Calculated properties

| compound | case | method | remark | result |
|---|---|---|---|---|
| bare CoSi2(111), ending in a Si-Co-Si trilayer | surface Si atom (bonded to 3 Co and 3 Si, and to O of the adsorbate; 0.1 Å below the adsorbate-free surface's top heavy atom) beside intact adsorbed EtOH, coverage 0.91 per nm² | RPBE ΔSCF on r2SCAN+rVV10 geometries | its lab check passed, but had no case like this | core-level Si 2p3/2 binding energy (from the Fermi level, calibrated to one measured line) 99.73 eV; core-level Si 2p3/2 binding-energy shift (relative to the substrate's own line) 0.23 eV |
| aqueous [BF4]⁻ | tetrahedral, singlet | ωB97M-V/SMD//B3LYP-D4 with no outer waters | - | HOMO energy -12.628 eV; LUMO energy (may be a diffuse state) 0.812 eV; continuum solvation energy -236.3 kJ/mol; dipole moment (about the center of mass) 0.00 D |
| amorphous In-Ga-Zn oxide (In:Ga:Zn = 2:1:1) | O atom (bonded to 2 In, 1 Ga and 1 Zn; 2.74 Å from the defect) at interstitial H (charge -1; as H on metal; nearest metals In at 1.8 Å, Zn at 1.9 Å, Zn at 1.9 Å, Zn at 2.3 Å and Ga at 3.2 Å) | HSE06 on r2SCAN geometries | such values missed their lab check; a learned potential made the glass; usually not the lowest form at this charge | quadrupole coupling C_Q of ¹⁷O -2.32 MHz |
| rock salt PdH | - | rev-vdW-DF2 | not checked against measurements; counts from a falsely ferromagnetic state of an element; has imaginary modes | harmonic enthalpy of formation at 298 K (from solid Pd and H2 gas at 1 bar) -0.093 eV/atom |
| symmetric [1-10] tilt boundary Σ19 (116) with Ni solute in its core in body-centred cubic Mo | substituting for Mo, 3.27 solute atoms per nm² | PBEsol + Landauer transport | the same calculation in r2SCAN missed its lab check on pure metals' clean boundaries; may not be converged | specific resistance added to the clean boundary's -0.107 fΩ m²; specific resistance 0.712 fΩ m²; mean electron reflection probability 47.6 %; Landauer conductance per area 0.6678 ×10¹⁵ S/m² |
| bare Ir(111) | surface Ir atom (bonded to 9 Ir, and to B of the adsorbate; 0.1 Å above the adsorbate-free surface's top heavy atom) beside reacted BMe3 (split into C2H6B (on Ir) and CH3 (on Ir)), coverage 0.98 per nm² | PBEsol ΔSCF on r2SCAN+rVV10 geometries | its lab check passed, but had no case like this; other products may be lower | core-level Ir 4f7/2 binding energy (from the Fermi level, calibrated to one measured line) 60.38 eV; core-level Ir 4f7/2 binding-energy shift (relative to the substrate's own line) -0.43 eV |
| amorphous multicomponent oxide with In, Ga and Zn cations in a mole ratio of 1:2:1 | O atom (bonded to 2 In and 1 Zn at 1.93 to 2.12 Å), defect-free, quenched sample 2 | DFT-r2SCAN | such values missed their lab check; a learned potential made the glass | quadrupole coupling C_Q of ¹⁷O 4.24 MHz; field-gradient asymmetry η 0.66 |
| zinc blende AlP | B(Al), neutral | DFT-r2SCAN | - | on-site force constant of B (in any direction) 10.7 eV/Å² |